DFT results

Crystal & System & Theory & Remark & Molecular E$_{ads}$, negative for exothermic adsorption [eV] \\
\hline
amorphous SiO$_2$ surface with an OH density of 4.1 nm⁻² & tetrakis(dimethylamido)zirconium adsorbed on a full inhibitor layer of (dimethylamino)trimethylsilane (bound by SiMe3(NMe2) + H* → SiC3H9* + C2H7N; 2.8 per nm²), less one molecule per cell,, 1.45 nm² cell & ωB97M-V//r2SCAN+rVV10 & not checked against measurements; one patch of a glass that a learned potential made; the slab has a lower form & -0.85 \\